First-principles data

r²SCAN run on CoGa on β-Ga2O3(100) finished: interface energy = 1.17 J/m²